First-principles data

formula & space group & case & method & result \\
\hline
InPSTe$_2$ & Imm2 & 2 GPa & DFT-LDA & density of states within about 0.2 eV of the Fermi energy 0.400 states/eV per atom \\
IrSc$_2$Mg & P4/mmm & - & vdW-DF-C09 & density of states within about 0.2 eV of the Fermi energy 0.612 states/eV per atom; Fermi-surface average of v$_F$ 3.913 10⁵ m/s \\